crystal & case & functional & remark & result \\
\hline
amorphous indium-gallium oxide (1:2 In:Ga) & O atom (neighbours Ga at 1.89 Å (which has 5 O), In at 2.06 Å (5 O), In at 2.13 Å (5 O)), pristine, quenched model 5, 1 eV broadening, energies calibrated against the measured ZnO peak & r2SCAN with a full core hole & such values missed their lab check; a learned potential made the glass & photon energy at which the O K-edge absorption cross section first reaches 0.25 Mb 531.96 eV; center of mass of the O K-edge XAS spectrum between 528 and 548 eV 538.37 eV; location of the 1st of 3 maxima in the O K-edge absorption cross-section 534.6 eV; E_peak (O K-edge XAS, 2nd of 3 peaks) 536.0 eV; photon energy at the 3rd of 3 O K-edge absorption maxima 538.9 eV \\
InGaZnO4 quenched into the amorphous state at 270 K ps⁻¹ & O atom (of a hydroxyl; neighbours In at 2.15 Å (which has 5 O), In at 2.19 Å (6 O); H at 0.972 Å; 0.97 Å from the defect) at interstitial H (charge +1; as a hydroxyl; nearest metals Zn at 2.6 Å, In at 2.6 Å, In at 2.7 Å, Ga at 3.4 Å and Ga at 3.4 Å), 1 eV broadening, energies calibrated against the measured ZnO peak & r2SCAN with half a core hole & such values missed their lab check; a learned potential made the glass & photon energy at which the O K-edge absorption cross section first reaches 0.25 Mb 533.48 eV; center of mass of the O K-edge XAS spectrum between 528 and 548 eV 539.60 eV; location of the 1st of 2 maxima in the O K-edge absorption cross-section 536.8 eV; E_peak (O K-edge XAS, 2nd of 2 peaks) 544.3 eV \\
amorphous indium-zinc oxide (2:1 In:Zn) & O atom (neighbours Zn at 1.98 Å (which has 4 O), In at 2.11 Å (5 O), In at 2.16 Å (5 O), In at 2.22 Å (5 O)), pristine, quenched model 4, 1 eV broadening, energies calibrated against the measured ZnO peak & r2SCAN with half a core hole & such values missed their lab check; a learned potential made the glass & photon energy at which the O K-edge absorption cross section first reaches 0.25 Mb 531.89 eV; center of mass of the O K-edge XAS spectrum between 528 and 548 eV 538.42 eV; location of the 1st of 2 maxima in the O K-edge absorption cross-section 533.5 eV; E_peak (O K-edge XAS, 2nd of 2 peaks) 538.3 eV \\
amorphous Ga-Zn oxide (Ga:Zn = 1:1) & O atom (neighbours Ga at 1.89 Å (which has 5 O), Ga at 1.97 Å (4 O), Zn at 2.05 Å (4 O), Zn at 2.11 Å (4 O)), defect-free, quenched sample 7, 1 eV broadening, energy scale calibrated to ZnO's measured peak & LAK with a full core hole on r2SCAN geometries & such values missed their lab check; a learned potential made the glass & photon energy at which the O K-edge absorption cross section first reaches 0.25 Mb 532.62 eV; center of mass of the O K-edge XAS spectrum between 528 and 548 eV 538.64 eV; location of the 1st of 2 maxima in the O K-edge absorption cross-section 535.0 eV; E_peak (O K-edge XAS, 2nd of 2 peaks) 538.9 eV \\